{"compound": "AlH(CH3) adsorbed at Al/Ni-terminated NiAl(110) with 1.2 nm⁻² of pre-adsorbed iPr-amd", "system": "1.64 nm² cell, iPr-amd: N,N'-diisopropylacetamidinate", "method": "rev-vdW-DF2", "smallest bond length between Al of the adsorbate and Ni of the surface [angstrom]": 2.34, "shortest Al-Al bond length at the adsorbate/surface interface [angstrom]": 2.80, "smallest bond length between H of the adsorbate and Ni of the surface [angstrom]": 1.55, "Al–C bond distance in the adsorbate [angstrom]": 1.97, "C–H bond distance in the adsorbate [angstrom]": 1.10, "Al–H bond distance in the adsorbate [angstrom]": 1.88}
{"compound": "amorphous In-Ga oxide (In:Ga = 3:1)", "system": "O atom (bonded to 2 In and 1 Ga; 3.00 Å from the defect) at an O vacancy with one H 2.3 Å away (charge -1; as H on metal; the missing O was bonded to 4 In; the metals nearest to the vacant site are Ga at 1.6 Å, In at 2.2 Å, In at 2.3 Å, In at 2.6 Å and In at 3.7 Å)", "method": "HSE06 on r²SCAN geometries", "remark": "such values missed their lab check; a learned potential made the glass; it may ionize in a larger cell; metals trap two of the electrons, and in HSE06 such forms are almost never as stable as charge +1", "C_Q(¹⁷O) [MHz]": 4.11}
{"compound": "2H-WS2", "space_group": "P63/mmc", "system": "C on S's site next to a vacancy of W, 2H polytype, at the measured lattice, charge -2, C1 symmetry, local vibrational mode: the 4th highest of 4, mostly of atoms other than the defect's C, in a phonon gap", "method": "r2SCAN meta-GGA", "remark": "its lab check passed, but had no case like this", "harmonic wavenumber [1/cm]": 284, "harmonic frequency with ¹³C substituted for ¹²C at the defect C atom [1/cm]": 284}
{"compound": "VAl3", "space_group": "I4/mmm, tetragonal", "system": "cleavage along the (101) plane, D0₂₂, stepped cut, in-plane cell 4.89 Å × 7.21 Å at 74°", "method": "r²SCAN+rVV10 on r²SCAN geometries", "remark": "not checked against measurements; r2SCAN probably overstates the clean faces' magnetism", "ideal work of separation to form two relaxed surfaces in the most favorable configuration found with r2SCAN [J/m^2]": 4.16}
{"compound": "NbC", "space_group": "Fm-3m, cubic", "system": "Mg_i diffusion", "method": "optB86b-vdW on r²SCAN geometries", "remark": "not checked against measurements", "activation energy for migration in three dimensions [eV]": 1.57, "solution energy at the highest saddle point, relative to bulk Mg [eV]": 10.06}
{"compound": "additional C atom in a-Ru72B28", "system": "single cell, highest saddle of the easiest percolating path, local environment Ru(1.87), Ru(1.91), Ru(1.96), Ru(2.22) Å, no ZPE", "method": "r2SCAN meta-GGA", "remark": "not checked against measurements; for H in metallic glasses such barriers are mostly above the measured ones; a learned potential made the glass", "activation energy for carbon permeation per atom, relative to diamond [eV]": 1.98}
{"compound": "monoclinic HfO2", "space_group": "P21/c, monoclinic", "system": "Cu_i-Sr_Hf, charge 0, spin 1/2, about C1 symmetry, nucleus: Cu with 4 O at 1.90 to 1.93 Å and 2 Hf at 2.55 Å, part of the defect and with the most spin", "method": "r²SCAN on HSE06 geometries", "remark": "not checked against measurements", "CQ(⁶³Cu) [MHz]": 9.13}
{"compound": "monoclinic ZrO2", "space_group": "P21/c, monoclinic", "system": "Sr_Zr-Cl_O, charge-state-specific ground-state geometry", "method": "HSE06 hybrid DFT", "remark": "not checked against measurements", "(1-/2-) double acceptor level above the valence band [eV]": 5.07, "linear pressure coefficient of ε(-1/-2) − E_VBM [meV/GPa]": 12, "pressure dependence of the (-1/-2) level depth below EC, d(EC − ET)/dP [meV/GPa]": -16}
{"compound": "an O vacancy with added F near the interface of amorphous SiO2 on β-Ga2O3(-201)", "system": "1.0 Å into the β-Ga2O3 from interface 1", "method": "HISS", "remark": "one site in one model; shallow levels aren't counted", "stable charge across the gap of β-Ga2O3 [e]": 1}
{"compound": "the reactant complex of the gas-phase ligand exchange Rh(EtCp)(CO)2 + AlCl3 → RhCl(CO)2 + Al(EtCp)Cl2", "system": "singlet", "method": "ωB97M-V//ωB97X-D3(BJ)", "remark": "not checked against measurements", "ΔH(298 K) relative to separated reactants [kJ mol⁻¹]": -119.0}
{"compound": "H at the Σ11 (113)[1-10] symmetric tilt grain boundary in fcc Au", "system": "one solute atom per 0.71 nm²", "method": "GGA-PBEsol", "remark": "only its sign in r2SCAN was checked against measurements", "effect of solute on work of separation, per solute atom, Rice-Wang (positive = cohesion-enhancing, negative = embrittling), ground-state solute site on either fracture surface [eV]": -0.72}
{"compound": "gas-phase dissociative ionization e⁻ + MnCp(CO)(PH3) → MnCp(PH3) + CO⁺ + 2 e⁻", "method": "ωB97M-V//ωB97X-D3(BJ)", "remark": "not checked against measurements; a ground state's spin is unsure", "thermodynamic energy threshold E_thr at 0 K [eV]": 15.28}